We ran PET-OMat-S (machine-learned potential) on a neutral V_N center (site 1 of 6) in Mg3N8Si3Y2 (space group Pm) (relative to the pure elements, supercell of 32 atoms) and found that its energy of formation is 2.61 eV.

When a neutral Al_Ca center in AlCaPt2Sc (space group I-4m2) (relative to the pure elements, supercell of 25 atoms) is calculated with SOGGA (remark: doubtful: it includes the strain energy of another functional's geometry), the energy of formation is 1.64 eV.

We ran PET-OMat-S (machine-learned potential) on a neutral Al_Mo center (site 3 of 3) in Al4Cu4Mo3 (space group Cm) (relative to the pure elements, supercell of 33 atoms) and found that its energy of formation is -0.62 eV.

When a neutral Te-on-Hg antisite (site 3 of 5) in CdHg5Se2Te4 (space group Cm) (36-atom cell, from the pure elements) is calculated with rMS-RPBEl (remark: doubtful: it includes the strain energy of another functional's geometry), the energy of formation is 1.68 eV.

We ran HSE06 on a neutral Ir vacancy in BaIr2Ga9 (space group P6/mmm) (24-atom cell, from the pure elements) (remark: doubtful: it includes the strain energy of another functional's geometry) and found that its energy of formation is 2.66 eV.

When a neutral Pd-on-Ni antisite (11-fold site) in Zr3PdNi3As4 (space group Pm) (33-atom cell, from the pure elements) is calculated with r2SCAN, the energy of formation is -0.11 eV.

We ran LDA on a neutral Sc-on-Y antisite in YScIn2N4 (space group Cmmm) (32-atom cell, from the pure elements) (remark: doubtful: it includes the strain energy of another functional's geometry) and found that its energy of formation is 0.03 eV.

We ran r2SCAN+rVV10 on a neutral Pd_Hf center in AlHfNiPd (space group P6_3mc) (relative to the pure elements, supercell of 32 atoms) and found that its energy of formation is 2.01 eV.

We ran HSE06 on a neutral V_K center in KTe5Tl (space group Cm) (relative to the pure elements, supercell of 28 atoms) (remark: doubtful: it includes the strain energy of another functional's geometry) and found that its energy of formation is 2.61 eV.

We ran r2SCAN on a neutral V_Cd center (site 3 of 4) in Cd4Te7Zn3 (space group Imm2) (relative to the pure elements, supercell of 28 atoms) and found that its energy of formation is 2.82 eV.

When a neutral V_O center (site 2 of 8) in Al2NbO8Ta (space group Cm) (relative to the pure elements, supercell of 36 atoms) is calculated with r2SCAN+rVV10 (remark: doubtful: it includes the strain energy of another functional's geometry), the energy of formation is 6.54 eV.

When a neutral Gd vacancy in GdCu4In (space group F-43m) (24-atom cell, from the pure elements) is calculated with MACE-MPA-0 (machine-learned potential), the energy of formation is 2.18 eV.

When a neutral In_P center (next to 4 In) in As4GaIn5P2 (space group P3m1) (relative to the pure elements, supercell of 36 atoms) is calculated with MS-PBEl (remark: doubtful: it includes the strain energy of another functional's geometry), the energy of formation is 2.44 eV.

We ran MACE-MPA-0 (machine-learned potential) on a neutral V_Ti center in Ga2O7Ti2 (space group P2_1/c) (relative to the pure elements, supercell of 44 atoms) and found that its energy of formation is 12.17 eV.

We ran HSE06 on a neutral V_In center (site 3 of 4) in Al3AsIn4Sb6 (space group Cm) (relative to the pure elements, supercell of 42 atoms) (remark: doubtful: it includes the strain energy of another functional's geometry) and found that its energy of formation is 3.30 eV.

We ran HSE06 on neutral vanadium on the Ag site in Ag2FeO8RbV2 (space group P-3) (relative to the pure elements, supercell of 42 atoms) (remark: not the ground state; doubtful: it includes the strain energy of another functional's geometry) and found that its energy of formation is -3.03 eV.